When spinel CuRh₂Se₄ ((110) in-plane biaxial strain of +1%, no out-of-plane cell relaxation) is calculated with GGA-PBEsol (remark: doubtful: the average over energy may be far from the value at the Fermi level itself, and can even change the other way), the density of states within about 0.4 eV of the Fermi level is 0.447 states/eV per atom.

When Hf2Zr3Se10 [I4/mmm] is calculated with GGA-PBE (remark: doubtful), the density of states within about 0.4 eV of the Fermi level is 0.408 states/eV per atom.

We ran LDA on trigonal W₃SnSSe₇ [P3m1] and found that its density of states within about 0.4 eV of the Fermi level is 0.174 states/eV per atom.

We ran GGA-PBE on tetragonal Ta₃Nb₄Ru₇ [P4mm] ((001) in-plane biaxial strain of +2.25%, no out-of-plane cell relaxation) and found that its density of states within about 0.4 eV of the Fermi level is 0.951 states/eV per atom and its mean in-plane stress, positive in tension is 10.10 GPa.